formula  symmetry  case  theory  remark  result
reaction Ru(CH2CHCH2)2(cod)(g) + 28 H2O(g) → Ru(s) + 14 CO2(g) + 39 H2(g)  -  cod: 1,5-cyclooctadiene  rev-vdW-DF2  this method missed its lab check, putting depositions too far uphill  reaction energy (electronic) 13.17 eV; reaction free energy at 200 °C with each gas at 1 bar -6.50 eV; reaction free energy at 300 °C with each gas at 1 bar -9.15 eV; reaction free energy at 400 °C with each gas at 1 bar -11.91 eV
a 4-atom Ir cluster on Si(111), with one CH3 on each top Si atom  -  unreacted with the surface  HSE06+D3(BJ)//r²SCAN+rVV10  the same calculation in r2SCAN+rVV10 missed its lab check; the program warned about an electronic state  energy of the heaped or upright form less the flat-lying form -0.65 eV
gas-phase ion-pair formation e⁻ + Ta(OMe)3 → Ta(OMe)2⁺ + OCH3⁻ + e⁻  -  -  B2GP-PLYP-D3(BJ)//ωB97X-D3(BJ)  not checked against measurements; a ground state's spin is unsure  0 K thermochemical threshold energy 9.92 eV
a-InGaZnO4 model prepared by cooling at 270 K/ps  -  In atom (bonded to 5 O; to 6 O without the defect; 2.54 Å from the defect) at an O vacancy holding one H (charge +1; as H on metal; the missing O was bonded to 2 In and 2 Ga; nearest metals Ga at 1.8 Å, In at 2.1 Å, Ga at 2.3 Å, In at 2.5 Å and In at 3.6 Å)  LAK on r²SCAN geometries  such values missed their lab check, which had only other elements; a learned potential made the glass  ¹¹⁵In quadrupole coupling C_Q (eQV_zz/h) -183 MHz
atomic Cl adsorbed on Al-terminated Al3Ti(110)  -  -  optB88-vdW//rev-vdW-DF2  the same calculation in rev-vdW-DF2 missed its lab check on binding energies  adsorption free energy in the harmonic approximation at 200 °C and 10 Pa -2.73 eV; adsorption free energy in the harmonic approximation at 300 °C and 10 Pa -2.53 eV; adsorption free energy in the harmonic approximation at 400 °C and 10 Pa -2.33 eV
atomic Cl adsorbed on α-cristobalite SiO2(101) with 4.9 Si-H per nm²  -  at an adsorbate coverage of 0.61 per square nanometre  RPBE-D3//r²SCAN+rVV10  not checked against measurements; at best metastable, as a reacted form is lower in r2SCAN+rVV10  Ead (negative values indicate attraction to the surface) -0.61 eV; binding energy relative to ½ Cl2 (negative = more stable than ½ Cl2) 0.69 eV
α-Al2O3  -  C at an interstitial site (C_i), N↑ − N↓ equivalent to 1 μB at q = +1 and 0 μB at q = 0, higher-lying local minimum at q = 0  HSE06 + one-dimensional multiphonon theory  one charge is never the lowest (negative U); one vibration describes it poorly; other routes probably dominate; depends on where the coupling is taken; such values missed their lab check badly, and real capture can be far faster  direct multiphonon electron capture cross-section at 300 K, charge state +1 3.7e-15 cm²; direct multiphonon electron capture cross-section at 150 K, charge state +1 6.8e-15 cm²; direct multiphonon electron capture cross-section at 450 K, charge state +1 3.2e-15 cm²; electron trapping coefficient at 300 K via direct multiphonon emission, trap charge state +1 prior to capture 7.1e-08 cm³/s; activation energy of the electron capture cross-section near 300 K, charge state +1 -0.02 eV
CH3CHCH2/Mo(111)  -  -  rev-vdW-DF2  -  ZPE change on adsorption -0.04 eV; net QTAIM charge on the adsorbate -0.74 e; adsorption-induced work function change at a coverage of one adsorbate per 1.2 nm² -0.31 eV; maximum harmonic vibrational wavenumber of the adsorbate 2985 cm^-1
gaseous GaH2Cl  -  name: chlorodihydridogallium  ωB97X-D3(BJ)  -  zero point energy (ZPE) 0.399 eV
a-HfO2 (6.7 OH/nm²)  -  tetrakis(tert-butoxo)hafnium adsorbed, 2.39 nm² periodic slab model  transition-state theory on HSE06-D3(BJ)//r²SCAN+rVV10  not checked against measurements; one patch of a glass that a learned potential made  Arrhenius activation energy for molecular desorption (250 °C) 2.40 eV; lg(k_des/s⁻¹), molecular desorption, T = 150 °C -3.2; lg(k_des/s⁻¹), molecular desorption, T = 250 °C 2.3; lg(k_des/s⁻¹), molecular desorption, T = 350 °C 6.0; lg(k_des/s⁻¹), molecular desorption, T = 450 °C 8.6
NiSi2P3  Imm2  r²SCAN meta-GGA geometry, axes labelled b, c, a from longest to shortest  HSE06 hybrid DFT  -  Sharvin conductance per unit area through the (001) plane 0.0866 ×10¹⁵ S/m²; Sharvin conductance per unit area through the (100) plane 0.288 ×10¹⁵ S/m²; Sharvin conductance per unit area through the (010) plane 0.0760 ×10¹⁵ S/m²; Sharvin conductance per unit area through the (110) plane 0.278 ×10¹⁵ S/m²; Sharvin conductance per unit area through the (101) plane 0.250 ×10¹⁵ S/m²; Sharvin conductance per unit area through the (011) plane 0.0864 ×10¹⁵ S/m²
elementary step AlClI3* → AlClI2* + I* on the Al-terminated (110) surface of γ-TiAl  -  -  harmonic transition-state theory on rev-vdW-DF2  this method missed its lab check on barriers; a bond is so stretched that an adsorbate may be little more than its pieces; only an estimate, as no saddle converged  log10 k_fwd (s⁻¹) at 200 °C 12.1; log10 k_fwd (s⁻¹) at 300 °C 12.2; log10 k_fwd (s⁻¹) at 400 °C 12.2
the gas-phase reaction Hf(NEt2)(OMe)3 → Hf(NEt2)(OMe)2 + OMe  -  -  PBE0-D3(BJ)  -  Hf-O bond length to the leaving ligand in the reactant 1.922 Å; Wiberg-Mayer bond order to the leaving group (total) 0.95; relaxed bond force constant k_relaxed for the bond that dissociates 379 N/m; Bader fragment charge of the leaving ligand before dissociation -0.68 e; De (frozen fragment geometries) 506 kJ mol⁻¹
zinc-blende InAs  F-43m  Cr at an interstitial site (Cr_i), growth conditions chosen to minimise the dopant's formation energy, Cr chemical potential -0.08 eV referenced to the element  r²SCAN+rVV10 with HSE06 band edges  a lower state may be missing; not checked against measurements  E_f(q = +2, EF = E_VBM) 0.74 eV; E_f(q = +1, EF = E_VBM) 0.80 eV; formation energy with the Fermi level at midgap 1.01 eV
2H-WSe2 (space group P63/mmc) with N replacing 2.08% of the Se atoms (6.7×10²⁰ cm⁻³)  -  non-SOC calculation, bulk layered phase, ordered array of charge-neutral dopants, undoped lattice constants from r2SCAN+rVV10  LAK on r²SCAN+rVV10 geometries  not checked against measurements; its carriers are neither clearly free nor bound  energy of the conduction valley at 0.25 of the way from K to H relative to the band edge (undoped host) 0.263 eV; change on doping in the energy of the conduction valley at 0.25 of the way from K to H relative to the band edge -0.107 eV; depth of the valence valley at K below the valence band edge (undoped host) 0.222 eV
clean GaN(10-10)  -  reaction Hf(NMe2)4 → Hf(NMe2)3* + NMe2* (dissociative adsorption), 0.99 nm² simulation cell  r²SCAN+rVV10  other bonds change too  d(Hf-N) of the new bond, product 2.14 Å; d(N-Ga) of the new bond, product 2.18 Å
amorphous Si3N4 with 4.3 NH2 and 4.3 NH per nm²  -  (1-ethyl-1,4-cyclohexadiene)(ethylbenzene)ruthenium adsorbed, 1.16 nm² cell  rev-vdW-DF2//r²SCAN+rVV10  not checked against measurements; crowded by its periodic images; one patch of a glass that a learned potential made; the slab has a lower form  adsorption energy for molecular (undissociated) adsorption, negative if favorable -0.88 eV
Ba2Cu3P4  Ibam  r2SCAN cell and atomic positions, with b > a > c  LAK + Boltzmann transport with a constant mean free path  the same calculation in r2SCAN missed its lab check  ordinary RH (B ∥ a, B → 0, 295 K) 8.74 ×10⁻¹⁰ m³/C; low-field ordinary Hall constant at 295 K for a field applied along the b direction (positive if hole-like) 9.97 ×10⁻¹⁰ m³/C; low-field ordinary RH (295 K, H ∥ c) 11.4 ×10⁻¹⁰ m³/C; directional mean of the ordinary Hall coefficient for ωcτ ≪ 1 at 295 K (RH < 0 for electrons) 10.0 ×10⁻¹⁰ m³/C
gaseous SbH2(SMe)  -  name: dihydrido(methanethiolato)antimony  ωB97M-V//ωB97X-D3(BJ)  not checked against measurements  ionisation energy (vertical) 8.93 eV; adiabatic IP 8.53 eV; adiabatic electron affinity EA_ad 0.29 eV; anion vertical detachment energy 1.08 eV
gaseous CHCl2Br  -  name: bromodichloromethane  B2GP-PLYP-D3(BJ)//ωB97X-D3(BJ)  not checked against measurements  AEA (anion consists of loosely bound fragments) 1.30 eV; vertical electron detachment energy of the weakly bound anionic fragment complex 3.79 eV
gas-phase dissociative ionization e⁻ + ZnCl(OiPr) → ZnCl + OiPr⁺ (rearranged) + 2 e⁻  -  -  r²SCAN-D4//ωB97X-D3(BJ)  not checked against measurements  0 K thermochemical threshold energy 9.13 eV
C_i at the fcc Rh asymmetric Σ75 (3 -4 0)/(2 -11 10) GB (52.2° misorientation)  -  site at rank 17 of 141 in descending stability according to a machine-learned interatomic potential, solute atoms per area 0.92 nm⁻²  PBEsol + Landauer transport  the same calculation in r2SCAN missed its lab check on pure metals' clean boundaries  additional specific resistance due to the solute 0.007 fΩ m²; specific resistance (resistance × area) 0.431 fΩ m²; mean electron reflection probability for incidence from the (3 -4 0) grain 50.2 %; mean electron reflection probability for incidence from the (2 -11 10) grain 49.6 %; Landauer conductance divided by cross-sectional area 1.159 ×10¹⁵ S/m²
short-circuited metal-insulator-metal stack of hexagonal wurtzite Al0.67Sc0.33N(0001) with RuO2-terminated SrRuO3(001) on both sides  -  8 cation planes thick, ordered alloy with zigzag chains of the rarer cation, cubic perovskite SrRuO3 strained to fit the film, single domain  HSE06 band edges on the r²SCAN+rVV10 line-up  this method missed its lab check; the electrode is strained by up to 6.2%; an electrode reconstructed; an interface reacted; a band edge is near the Fermi level in r2SCAN+rVV10, so carriers may spill into the film  φBn at the interface where P points from the electrode into the film 3.11 eV; conduction-band offset from the electrode Fermi level (P toward the interface) 1.77 eV; hole injection barrier at the electrode from which the polarization points away 0.64 eV; p-type SBH (polarization into the interface) 1.97 eV
bare Ge(001)-2×1 surface  -  reaction GeCl2(g) → GeCl2* (addition to dangling bonds; the Ge atom bridges the two sites) at neighbouring atoms of two dimers in one row (bare Ge and bare Ge), 2.56 nm² simulation cell  r²SCAN+rVV10  -  bond length r(Ge–Ge) in the reaction product (shorter of two bonds created) 2.56 Å; bond length r(Ge–Ge) in the reaction product (longer of two bonds created) 2.57 Å